Within r2SCAN+rVV10, the band of the antisymmetric Si-O stretch of O bonded to two Si (one mode per cell) at the reacting site after the step O-SiMe3* + Si2Cl6 → O-Si(SiCl3)Cl2* + SiMe3Cl (earlier: SiMe3(NMe2) binds at O-H and loses NMe2 as HNMe2; SiCl3 = trichlorosilyl) on (101)-oriented alpha-cristobalite SiO₂ with 4.9 Q3 Si-OH surface sites per nm² (1.6 nm² cell) (remark: not checked against measurements; the product may have lower forms) is found to have an infrared intensity (per cell, field normal to the surface) of 380 km/mol.